Simulation summary

1. Lu4S3O4 in Amm2: r²SCAN density 8.109 g/cm³, mean distance to the nearest neighbour 2.240 Å, lattice constant a 8.069 Å, lattice constant b 3.687 Å, lattice constant c 11.84 Å, mean distance from Lu to its 4 nearest neighbours 2.209 Å
2. PdRb2Br2ClI in Amm2: HSE06 density 3.600 g/cm³, mean distance to the nearest neighbour 2.724 Å, lattice constant a 4.617 Å, lattice constant b 11.09 Å, lattice constant c 10.80 Å, mean distance from Cl to its nearest neighbour 2.363 Å